(-111)-oriented monoclinic ZrO2 after surface hydroxylation (4.5 × 10¹⁴ OH/cm² in bridging sites), Zr atom (bonded to 4 N, and to 2 O of the surface) of intact adsorbed Zr(NEtMe)4, θ = 0.75 nm⁻² by r2SCAN on r2SCAN+rVV10 geometries (remark: a bond of the surface opens) -> ground-state partial charge on Zr from Bader analysis 2.47 e, Bader charge on core-ionised Zr, counting the hole's positive charge 2.37 e, adsorbate's uptake of Bader electrons in response to core ionisation (overstates the charge transfer) 0.29